DFT results

amorphous Ga-Zn oxide (Ga:Zn = 1:2), O atom (neighbours Ga at 1.87 Å (which has 4 O), Zn at 1.93 Å (4 O), Zn at 2.00 Å (5 O), Zn at 2.01 Å (4 O)), defect-free, quenched sample 2, 1 eV broadening, energy scale calibrated to ZnO's measured peak by r2SCAN with a full core hole (remark: not checked against measurements; a learned potential made the glass) → absolute height of the 1st of 2 peaks in the oxygen K-edge absorption spectrum 1.13 Mb, O K-edge absorption cross section at the 2nd of 2 peaks 1.11 Mb
amorphous phase of In-Ga-Zn-O with 2:1:3 cation stoichiometry, O atom (neighbours Zn at 2.10 Å (which has 5 O), In at 2.20 Å (5 O), In at 2.27 Å (5 O), In at 2.33 Å (6 O); 2.66 Å from the defect) at an O vacancy (charge +2; the missing O was bonded to 2 In and 2 Zn; nearest metals Zn at 2.5 Å, Zn at 2.5 Å, In at 2.5 Å, In at 3.0 Å and Zn at 3.1 Å), 1 eV broadening, energy scale calibrated to ZnO's measured peak by r2SCAN with half a core hole (remark: not checked against measurements; a learned potential made the glass) → absolute height of the 1st of 3 peaks in the oxygen K-edge absorption spectrum 1.15 Mb, O K-edge absorption cross section at the 2nd of 3 peaks 1.00 Mb, σ$_{abs}$ at the 3rd of 3 O K-edge peaks 0.45 Mb
amorphous In-Ga-Zn oxide (In:Ga:Zn = 3:2:1), O atom (neighbours In at 2.06 Å (which has 4 O), In at 2.21 Å (5 O), In at 2.21 Å (6 O), In at 2.37 Å (6 O); 2.76 Å from the defect) at an O vacancy (charge +2; the missing O was bonded to 4 In; nearest metals In at 2.2 Å, In at 2.4 Å, In at 2.5 Å, In at 2.5 Å and In at 3.0 Å), 1 eV broadening, energy scale calibrated to ZnO's measured peak by r2SCAN with a full core hole (remark: not checked against measurements; a learned potential made the glass) → absolute height of the 1st of 3 peaks in the oxygen K-edge absorption spectrum 0.97 Mb, O K-edge absorption cross section at the 2nd of 3 peaks 0.86 Mb, σ$_{abs}$ at the 3rd of 3 O K-edge peaks 0.39 Mb
amorphous InGaZnO$_{4}$ with a low mass density of 5.24 g cm⁻³, O atom (of a hydroxyl; neighbours Ga at 1.94 Å (which has 5 O), In at 2.31 Å (6 O); H at 0.968 Å; 0.97 Å from the defect) at interstitial H (charge +1; as a hydroxyl; nearest metals Ga at 2.4 Å, Ga at 2.6 Å, In at 2.8 Å, In at 3.1 Å and Zn at 3.3 Å), 1 eV broadening, energy scale calibrated to ZnO's measured peak by r2SCAN with a full core hole (remark: not checked against measurements; a learned potential made the glass; includes a lasting rearrangement of the glass) → absolute height of the 1st of 4 peaks in the oxygen K-edge absorption spectrum 1.54 Mb, O K-edge absorption cross section at the 2nd of 4 peaks 0.94 Mb, σ$_{abs}$ at the 3rd of 4 O K-edge peaks 0.85 Mb, O K-edge XAS peak cross-section (peak 4 of 4) 0.41 Mb
amorphous In-Ga-Zn oxide (In:Ga:Zn = 1:3:6), O atom (neighbours Zn at 1.94 Å (which has 3 O), Ga at 1.94 Å (4 O), Ga at 1.97 Å (4 O), Zn at 2.37 Å (4 O); 2.0 Å from the defect) at an O vacancy (charge +2; the missing O was bonded to 2 Ga and 1 Zn; nearest metals Ga at 1.6 Å, Ga at 2.0 Å, Zn at 2.4 Å, Ga at 3.3 Å and Zn at 3.3 Å), 1 eV broadening, energy scale calibrated to ZnO's measured peak by LAK with a full core hole on r2SCAN geometries (remark: not checked against measurements; a learned potential made the glass; includes a lasting rearrangement of the glass) → absolute height of the 1st of 3 peaks in the oxygen K-edge absorption spectrum 1.16 Mb, O K-edge absorption cross section at the 2nd of 3 peaks 0.92 Mb, σ$_{abs}$ at the 3rd of 3 O K-edge peaks 0.30 Mb
amorphous In-Zn mixed oxide with a molar In-to-Zn ratio of 2:1, O atom (neighbours In at 2.13 Å (which has 5 O), In at 2.16 Å (6 O), In at 2.18 Å (6 O)), defect-free, quenched sample 3, 1 eV broadening, energy scale calibrated to ZnO's measured peak by LAK with a full core hole on r2SCAN geometries (remark: not checked against measurements; a learned potential made the glass) → absolute height of the 1st of 3 peaks in the oxygen K-edge absorption spectrum 0.99 Mb, O K-edge absorption cross section at the 2nd of 3 peaks 0.82 Mb, σ$_{abs}$ at the 3rd of 3 O K-edge peaks 0.73 Mb
amorphous Ga-Zn mixed oxide with a molar Ga-to-Zn ratio of 5:1, O atom (of a hydroxyl; neighbours Ga at 1.84 Å (which has 4 O), Ga at 1.95 Å (5 O); H at 0.977 Å; 0.98 Å from the defect) at interstitial H (charge +1; as a hydroxyl; nearest metals Ga at 2.4 Å, Ga at 2.4 Å, Ga at 2.8 Å, Zn at 2.9 Å and Ga at 3.0 Å), 1 eV broadening, energy scale calibrated to ZnO's measured peak by r2SCAN with a full core hole (remark: not checked against measurements; a learned potential made the glass) → absolute height of the 1st of 2 peaks in the oxygen K-edge absorption spectrum 1.41 Mb, O K-edge absorption cross section at the 2nd of 2 peaks 0.70 Mb
amorphous Ga-Zn mixed oxide with a molar Ga-to-Zn ratio of 1:1, O atom (of a hydroxyl; neighbours Ga at 1.89 Å (which has 4 O), Ga at 2.15 Å (5 O); H at 0.999 Å; 1.0 Å from the defect) at interstitial H (charge +1; as a hydroxyl; nearest metals Ga at 2.4 Å, Zn at 2.6 Å, Zn at 2.6 Å, Ga at 2.6 Å and Zn at 2.7 Å), 1 eV broadening, energy scale calibrated to ZnO's measured peak by r2SCAN with a full core hole (remark: not checked against measurements; a learned potential made the glass) → absolute height of the 1st of 2 peaks in the oxygen K-edge absorption spectrum 0.82 Mb, O K-edge absorption cross section at the 2nd of 2 peaks 1.46 Mb